[r2SCAN+rVV10] In7GaBi4 (C2/m): heat of formation = 0.08 eV per atom
[r2SCAN+rVV10] NbP₂Se₈ (P4̄n2, #118): heat of formation = -0.33 eV per atom
[r2SCAN] KS₄Sc₂Tl (P6̄m2, #187): heat of formation = -1.81 eV per atom
[r2SCAN+rVV10] Cs₃I₅Na₂ (Immm, #71): heat of formation = -1.65 eV per atom
[r2SCAN+rVV10] CeCl₄GdH₂ (P6̄m2, #187): heat of formation = -2.07 eV per atom
[r2SCAN] IrMgPdZn (Pmmm, #47): heat of formation = -0.50 eV per atom
[r2SCAN] AgCuNa₄P₂ (C2/m, #12): heat of formation = -0.45 eV per atom
[r2SCAN+rVV10] CsO₄SbTl₂ (Pmn2₁, #31): heat of formation = -1.27 eV per atom
[r2SCAN+rVV10] CsTlSe (P4/nmm): heat of formation = -0.87 eV per atom
[r2SCAN+U+rVV10] Cl₅GaMn (C2/c, #15): heat of formation = -1.40 eV per atom
[r2SCAN] Au9Sn (C2/m): heat of formation = 0.01 eV per atom
[r2SCAN+rVV10] skutterudite Ir₂Sn₃Te₃: heat of formation = -0.45 eV per atom
[r2SCAN+rVV10] Rb2CdSnBr6 (R-3): heat of formation = -1.36 eV per atom
[r2SCAN] BaIn₂PdSi (I4mm, #107): heat of formation = -0.59 eV per atom
[r2SCAN+rVV10] K₃S₆Th₂Y (C2/m, #12): heat of formation = -2.01 eV per atom
[r2SCAN+U+rVV10] Br₈Cs₃Fe₂ (C2/m, #12): heat of formation = -1.37 eV per atom
[r2SCAN] Ba₄CuRh₃ (Pmm2, #25): heat of formation = -0.18 eV per atom
[r2SCAN] AsClK₆O₅ (F4̄3m, #216): heat of formation = -1.72 eV per atom
[r2SCAN+rVV10] MgHgI3 (C2/m): heat of formation = -0.79 eV per atom
[r2SCAN] Ti6Sn2O (I4/mmm): heat of formation = -0.88 eV per atom
[r2SCAN+U] AgC₄Mn₃O₁₂ (R32, #155): heat of formation = -1.64 eV per atom
[r2SCAN] IrMg₃Pd₂ (P4/mmm, #123): heat of formation = -0.61 eV per atom
[r2SCAN] F₇Na₃Sr₂ (I4/mmm, #139): heat of formation = -3.25 eV per atom
[r2SCAN+rVV10] As₂La₄Sn (I4̄2d, #122): heat of formation = -1.32 eV per atom
[r2SCAN] ErFO₃Se (P2₁/c, #14): heat of formation = -2.62 eV per atom
[r2SCAN] full-Heusler Ru₂SnTi: heat of formation = -0.65 eV per atom
[r2SCAN] Sb₃SnTi₁₂ (Pmmm, #47): heat of formation = -0.42 eV per atom
[r2SCAN] YIr2P (I41/amd): heat of formation = -1.10 eV per atom
[r2SCAN+U+rVV10] C₃H₇NNiO₇ (P2₁2₁2₁, #19): heat of formation = -0.86 eV per atom
[r2SCAN] VCoNiRh (Pmmm): heat of formation = -0.24 eV per atom
[r2SCAN] Sc6P2Te3S (C2/m): heat of formation = -1.63 eV per atom
[r2SCAN+rVV10] C₇H₁₄N₄OS (P1̄, #2): heat of formation = -0.12 eV per atom